CaYGa4 (P6/mmm); r2SCAN; volume 21.9 Å³/atom